{"formula": "a single Mo adatom on Cu(111) with Bi in a quarter of its top layer", "xc": "transition-state theory on PBEsol with r2SCAN+rVV10's prefactor", "remark": "not checked against measurements; the adatom is metastable, as it's lower once it enters or rearranges the surface; functionals disagree on its spin; the added element's arrangement is assumed", "jump rate per path along the easiest diffusion direction at 25 °C [s⁻¹]": 61, "jump rate per path along the easiest diffusion direction at 100 °C [s⁻¹]": 8100, "jump rate per path along the easiest diffusion direction at 250 °C [s⁻¹]": 2.1e+06, "jump rate per path along the easiest diffusion direction at 400 °C [s⁻¹]": 4.6e+07}